First-principles data

a-InGaZnO4 (6.9 OH/nm²), surface Ga atom (bonded to 4 O, and to F of the adsorbate; 1.8 Å below the adsorbate-free surface's top heavy atom) beside reacted NF3 (split into FNO (with O from the slab, with no bond to the surface), F (on Ga and Zn) and F (on Ga)), coverage 0.86 per nm² by HSE06 ΔSCF on r2SCAN+rVV10 geometries (remark: its lab check passed, but had no case like this; one small patch, and a learned potential made the glass; the surface is metastable, as it has a lower form; other products may be lower) -> ΔBE(Ga 2p3/2) vs. the substrate peak 0.99 eV